Calculated properties

W (space group Im-3m), (301) surface, unreconstructed, vicinal to (100) | r²SCAN+rVV10 on rescaled PBEsol geometries (remark: not checked against measurements) | workfunction: 4.2 eV [expt.: W (Im-3m): work function = 103 kcal/mol (polycrystal, clean filament, thermionic emission)]
TaN (space group P6̄m2, No. 187), cleavage through a sheet of Al on Ta sites in the (10-10) plane, WC-type structure, 2.95 Al per nm² or 1 per 4 primitive cells of the plane, neutral cell, cut between atomic planes 1.70 Å apart, with N outermost on one side and Ta on the other, with Al on the relaxed surface after cleaving | r2SCAN (remark: r2SCAN probably overstates the clean faces' magnetism; the clean faces are a reconstruction, which may need heat to form) | workfunction (of the face with Al, on the side cut with Ta outermost): 3.9 eV
CuAu (space group P4/mmm), (001) surface, L10 structure, 17.9 Å slab, relaxed in the 1×1 cell, cut between atomic planes 1.79 Å apart, with Cu outermost on one side and Au on the other | r2SCAN | workfunction (on the side cut with Cu outermost): 4.3 eV | workfunction (on the side cut with Au outermost): 5.0 eV
Ni (space group Fm-3m), (775) surface, unreconstructed, vicinal to (111) | PBEsol (remark: not checked against measurements) | workfunction: 5.0 eV [expt.: Ni (Fm-3m): work function = 4.96 eV (average value)]